compound & symmetry & case & theory & remark & result \\
\hline
otherwise H-covered Ge(001)-2×1 & - & reaction PH2C(CH3)3(g) → PH2* + C(CH3)3* (dissociative adsorption) at the two atoms of one dimer (bare Ge and bare Ge), 2.56 nm² cell & r²SCAN+rVV10 & - & ΔZPE_ads before reaction 0.03 eV; change in zero-point energy from the separated reactants to the product -0.02 eV \\
the aqueous cleavage of the Si-O bond of Si(OSiH3)2F-OSiH3 (a cluster model of SiO2) by water & - & 3 further explicit waters, in pure water, associative path & LC-ωPBE-D3(BJ)/SMD//B3LYP-D4 & this method missed its lab check & ΔG of adduct intermediate IM4 with respect to the separate reactants at 25 °C 49.6 kJ/mol \\
(101)-oriented alpha-cristobalite SiO2 with a silanol number of 4.9 OH/nm2 (all single silanols) & - & reaction O-Ge(OEt)3* + Te(SiMe3)2 → O-Ge(OEt)2(Te(SiMe3))* + SiMe3(OEt) (ligand swap with a co-reactant; following O-H* + Ge(OEt)4 → O-Ge(OEt)3* + EtOH; the grafted Ge is bonded to one O of the surface), 1.63 nm² cell & rev-vdW-DF2//r²SCAN+rVV10 & not checked against measurements & initial-state adsorption energy ΔE_ads (negative if energetically favourable) -0.63 eV; reaction energy from separated reactants to separated products -0.80 eV; energy of reaction ΔE_r at the most favourable site studied (reactants and products both separated) -0.92 eV; energy of reaction with all products still adsorbed, relative to the isolated reactants -1.37 eV; ΔE_des (gaseous product) 0.57 eV \\
gas-phase reaction Ir(C2H4)(acac) + CH4 → IrH(C2H4)(acac)(CH3) & - & acac: acetylacetonate & PW6B95-D3(BJ)//ωB97X-D3(BJ) & the same calculation in ωB97M-V missed its lab check on activation energies & enthalpy of the singlet transition state for step 2 of 2 relative to the separated reactants at 298 K -66.5 kJ/mol \\
breaking of the Si-O bond in a cluster model of SiO2, Si(OH)3-OSi(OH)2F, by HF with H3O⁺ participation in the aqueous phase & - & 3 further explicit waters, etchant at 1 mol/L, its parts already together, associative path & ωB97M-V/C-PCM//B3LYP-D4 & this method missed its lab check; the change with temperature is unreliable; a lower path may exist & log10(k_Eyring/s⁻¹) per bond at 80 °C with 1 mol/L pre-associated etchant 1.3 \\
thermal ALD of Pt on Pt(111) using Pt(acac)2 and N2H4 & - & doses: 10 Pa for 2 s then 100 Pa for 10 s, with 5 s purges, acac: acetylacetonate & a mean-field microkinetic model on optB88-vdW//rev-vdW-DF2 (worse than guessing on published processes) & this model missed its lab check; the model has no sink for the precursor's carbon, so any that stays limits growth; self-limited growth, with solid C favoured & net Pt growth per cycle at 200 °C 1.4 atoms/nm²; net Pt growth per cycle at 300 °C 4.5 atoms/nm² \\
h-BN & P63/mmc, hexagonal & Be–Be complex (Be_B–Be_B), at the measured lattice, charge -1, spin 1/2, about C2 symmetry, nucleus: N with 3 B at 1.43 to 1.47 Å, 2.44 Å from the atom with the most spin, mean of 2 alike & HSE06 & the sign means little, as η is near 1 & ¹⁴N NQCC -0.42 MHz; quadrupole asymmetry parameter 0.97 \\
In2Se2Te quintuple layer of α-In2Se3 type (Se-In-Te-In-Se from the top) & - & in a form that is polar, but stacked as AbBaC, on the polar form's lattice & r²SCAN+rVV10 & not checked against measurements & ΔE_tot w.r.t. the polar polymorph 2.47 meV per 5-atom cell \\
one Ta interstitial in carbon-doped oxide (SiCOH) with one in four bridges being CH2 & - & charge +2, Fermi level at mid-gap, mean over cells' lowest sites & DD-PBE0 on r²SCAN geometries & not checked against measurements; the glass is a bond-switching model & solution energy relative to a free Ta atom -2.26 eV \\
beta-Ga2O3 & C2/m, monoclinic & H–C complex (H_i–C_O), on the O site with 3 Ga neighbours at a mean 1.91 Å, net spin 1 μB at charge +2 and 0 μB at charge +1, in a metastable form at charge +1 & HISS & it has rearranged away from the named sites; one charge is never the lowest (negative U); such values missed their lab check & E_rel (q = +2, from the q = +1 geometry) 1.71 eV; Huang–Rhys factor for lattice relaxation after the charge-state change +1 → +2, evaluated in charge state +2 41; effective vibrational energy ħΩ of the charge +2 state along the +2/+1 configuration coordinate 38 meV; E_rel (q = +1, from the q = +2 geometry) 2.21 eV; Huang–Rhys factor for lattice relaxation after the charge-state change +2 → +1, evaluated in charge state +1 45; effective vibrational energy ħΩ of the charge +1 state along the +2/+1 configuration coordinate 46 meV \\
Cl on O's site in amorphous InGaZnO4 (cooled at 3 K/ps) & - & - & HSE06 (relaxed in HSE06) & a learned potential made the glass; not checked against measurements; a lower hop is often missed; one hop doesn't show how mobile it is; the sites that gave a value needn't be typical & SD of the lowest hop barrier over sites, Cl hopping at charge +1 0.84 eV \\
surface obtained by adsorbing 7.0 HBr per nm² on the bare (001) face of anatase TiO2 & - & removal of one surface atom as TiBr4(g), 1.28 nm² cell & rev-vdW-DF2//r²SCAN+rVV10 & not checked against measurements; a rebuilt layer, which a real surface needn't reach; an upper bound; the starting surface has a lower form & E_rem, lowest value among the sites found, any ligands sourced from the surface 1.91 eV \\
beta-Si3N4 & P63/m & P on Si's site next to interstitial O, net spin 0 μB at charge +1 and 1 μB at charge 0, in a metastable form at charge 0 & r2SCAN & the pair isn't bound at some charges; the carrier changes its orbital on the way; from an extrapolated curve; such barriers missed their lab check, and real ones can be far lower & classical thermal barrier for electron capture from the 1D configuration-coordinate model, starting charge state +1 0.01 eV \\
initially clean Ag(111) after adsorption of 13.9 Br atoms per nm² & - & 0.86 nm² cell & r²SCAN+rVV10 & a rebuilt layer, which a real surface needn't reach & number of broken back bonds per cell 47 \\
HfZrO4 & Pc, monoclinic & H–La complex (H_i–La_Zr), polar orthorhombic phase, Hf and Zr in alternate (001) planes, charge -2 & r2SCAN & - & net atomic charge from Bader analysis for one O atom 2.0 Å from the center of the defect -1.32 e; net atomic charge from Bader analysis for one O atom 2.1 Å from the center of the defect -1.30 e; average Bader charge of 2 O atoms 2.4 Å from the defect center -1.32 e; net atomic charge from Bader analysis for one Zr atom 2.6 Å from the center of the defect 2.61 e; net atomic charge from Bader analysis for one Hf atom 2.6 Å from the center of the defect 2.59 e; net atomic charge from Bader analysis for one O atom 2.9 Å from the center of the defect -1.33 e \\
reaction Al(N(CH3)2)3* → Al(N(CH3)2)2* + N(CH3)2* on Al/Ni-terminated NiAl(110) precovered with 3.7 PF3 per nm² & - & 1.64 nm² cell & optB88-vdW//rev-vdW-DF2 & the same calculation in rev-vdW-DF2 missed its lab check on clean surfaces' barriers & TS energy vs. gas-phase reactant -0.70 eV; transition-state energy relative to that on the clean surface, both referenced to the gas phase 1.28 eV \\
Ru(CH2CHCHCH2)(CO)3* dissociation into Ru(CO)3* and CH2CHCHCH2* on Ru(0001) with 7.5 preadsorbed CO per nm² & - & 1.59 nm² cell & harmonic transition-state theory on r²SCAN+rVV10//rev-vdW-DF2 & the same calculation in rev-vdW-DF2 missed its lab check on clean surfaces' barriers; the saddle has no imaginary mode on a rigid slab; may be too fast, as any rise to the separated fragments isn't counted & decadic logarithm of the forward rate coefficient in s⁻¹ at 200 °C 0.0; decadic logarithm of the forward rate coefficient in s⁻¹ at 300 °C 2.5; decadic logarithm of the forward rate coefficient in s⁻¹ at 400 °C 4.2; decadic logarithm of the reactive sticking coefficient at 300 °C in the absence of blocking by the layer 0.0 \\
SrF2 (111) surface & - & reaction Sr* + TMEDA(g) → Sr(TMEDA)* (TMEDA = tetramethylethylenediamine) at a top Sr atom (originally bonded to 7 F), 1.29 nm² cell & r²SCAN+rVV10 & not checked against measurements & energy change on ligand uptake -0.98 eV \\
In-Ga-Zn oxide (amorphous, 2:3:1 metal atomic ratio) & - & O atom (neighbours Zn at 1.89 Å (which has 4 O), Ga at 2.06 Å (5 O), In at 2.12 Å (6 O), In at 2.14 Å (6 O)), defect-free, quenched sample 1, rearranged to a lower form, 1 eV broadening, energy scale calibrated to ZnO's measured peak & r²SCAN with a full core hole & such values missed their lab check; a learned potential made the glass & O K-edge absorption onset at a cross section of 0.25 Mb 532.29 eV; O K-edge absorption centroid position in the 528–548 eV window 538.96 eV; oxygen K-edge absorption peak energy (1st of 4 peaks) 534.5 eV; O K-edge absorption peak energy (2nd of 4 peaks) 536.5 eV; hν at O K-edge XAS peak 3 of 4 539.5 eV; X-ray absorption peak energy E_p (O K edge, 4th of 4 peaks) 542.2 eV \\
gas-phase abstraction Al(CH3CH(CH3)O)(CH3)2 + NH2 → Al(CH3CH(CH3)O)(CH2)(CH3) + NH3 & - & - & PBE0-D3(BJ)//ωB97X-D3(BJ) & - & enthalpy of reaction at 298 K -32.1 kJ/mol \\
reaction Ru(Me-amd)2(CO)2* → Ru(Me-amd)(CO)2* + Me-amd* on Al-terminated RuAl(100) precovered with 2.5 CH3 per nm² & - & 1.61 nm² cell, Me-amd: N,N'-dimethylacetamidinate & harmonic transition-state theory on optB88-vdW//rev-vdW-DF2 & the same calculation in rev-vdW-DF2 missed its lab check on clean surfaces' barriers; the barrier may be far too high, as the path may not begin at the reactant's lowest pose; DFT didn't follow the whole path; may be too fast, as any rise to the separated fragments isn't counted & decadic logarithm of the forward rate coefficient in s⁻¹ at 200 °C 5.1; decadic logarithm of the forward rate coefficient in s⁻¹ at 300 °C 6.7; decadic logarithm of the forward rate coefficient in s⁻¹ at 400 °C 7.9 \\
clean Ta-terminated θ-TaN(0001) & - & ordered monolayer of the thiol C4H10S (R-SH → RS* + ½ H2, R = butyl), 3.84 molecules per nm², 2 per cell & rev-vdW-DF2 & this kind of calculation missed its lab check; such tilts were far too large & mean tilt angle θ of the tails relative to the surface normal 45 ° \\
orthorhombic TiSi2 & Fddd, orthorhombic & freestanding 1.24 nm thick membrane with (010) surface orientation, made, with a the shortest axis and c the longest, 18 atomic layers, both faces Si-terminated and cut 0.72 Å above the next Ti layer, with 4.9 O atoms/nm² adsorbed in an ordered layer on the top face, 300 K, current along [100] & PBEsol on rescaled r²SCAN geometries & not checked against measurements & ballistic electrical conductance per unit transverse length 8.39 G₀/nm; Sharvin conductance per unit area 0.528 ×10¹⁵ S/m²; area-normalized ballistic conductance relative to bulk 0.786; σ/σ_bulk in the constant relaxation time approximation with τ = τ_bulk 0.550; ballistic conductance ratio G/G_clean (same crystallographic direction) 0.895 \\
gas-phase protolysis Co(Me-amd)2 + N2H4 → Co(Me-amd)(NH2NH) + HMe-amd & - & HMe-amd: N,N'-dimethylacetamidine, Me-amd: N,N'-dimethylacetamidinate & ωB97X-D3(BJ) & a ground state's spin is unsure & reaction entropy change ΔS at 298 K and a pressure of 1 bar 36.1 J/(mol K); ΔZPE of reaction 0.3 kJ/mol \\